Task: estimate the DFT (r2SCAN) result for IrS2 (iridium(IV) sulfide) (#136).
Answer: electronic density of states near the Fermi level (within about 0.2 eV) 0.843 states/eV per atom